Calculated properties

Calculations on a single W adatom on Al(111) under 3% of biaxial compression with PBEsol (remark: not checked against measurements; the adatom is metastable, as it's lower once it enters or rearranges the surface) yield a hopping diffusion barrier in the easiest direction of 0.615 eV. Calculations on a single In adatom on the Ru(10-10) surface with r²SCAN+rVV10 (remark: this method missed its lab check on barriers; the program warned about an electronic state; the slab's magnetism may be an artefact) yield a hopping diffusion barrier in the easiest direction of 0.204 eV.